one-shot HSE06 on r2SCAN+rVV10 orbitals and geometries gives an unsupported (-111) nanosheet comprising 6 cationic layers of m-Hf₀.₅Zr₀.₅O₂ (P21/c) (Hf and Zr in alternate planes, bare, doped with 1 La for Hf and 1 interstitial H per 44 Å² cell, dopants in the outermost cation layer) (remark: not checked against measurements; the k-mesh can miss a band edge) an ionization energy (IE) on the side nearer the dopant atoms of 6.29 eV, an IP (far surface) of 7.59 eV, a χ (dopant-side surface) of 1.16 eV, a χ (surface far from the dopants) of 2.46 eV and a computed electronic band gap (counting any surface states) of 5.13 eV.
r2SCAN+rVV10 predicts that a vacuum-separated HfO₂ (100) slab containing 6 cation planes and constructed from the antipolar orthorhombic structure (space group Pbca) (indexed on a 10.0 × 5.2 × 5.0 Å cell, at +1.5% biaxial strain, bare) (remark: the same calculation in HSE06 missed its lab check; it may have no barrier to the lower form; only metastable; the k-mesh can miss a band edge) has an ionization energy (IE) from the bulk VBM to the mean vacuum level of the two faces of 8.07 eV.